Computed values

| Formula | Space group | Case | Method | Remark | Surface formation energy [J m⁻²] |
|---|---|---|---|---|---|
| CaBaO2(014) surface | Pnma | - | r²SCAN | - | 0.92 |
| KBiS2 | R-3m | (10-14) surface | r²SCAN+rVV10 | - | 0.35 |
| Hf4Se(101) surface | I-42d | - | r²SCAN | - | 1.37 |
| CaCu5-type Pt5Sr(10-10) surface | - | - | r²SCAN | - | 1.56 |
| W5Nb11(321) surface | Pm-3m | - | r²SCAN | - | 2.85 |
| SrAlSiH | P3m1 | (01-12) surface | r²SCAN+rVV10 | may be polar | 1.10 |
| Ni2Lu7Te2(031) surface | Imm2 | no spin | GGA-PBEsol | - | 1.11 |
| Zn2CdSe3(22-1) surface | Cc | - | r²SCAN+rVV10 | - | 0.66 |